Simulation summary

We ran LDA on zinc at the gallium position in ordered Al1.5Ga0.5O3 (Cm, no. 8) (1 in 4) (remark: doubtful: the moment doesn't fit the electron count, so bands are partly filled on this k-mesh) and found that its total magnetic moment per cell is 0.613 μ_B and its maximum site-projected spin moment is 0.072 μ_B.

When chromium at the nickel position in NiWO4 (P2/c, no. 13) (1 in 4) is calculated with rSCAN, the total magnetic moment per cell is 8.001 μ_B and the maximum site-projected spin moment is 2.787 μ_B.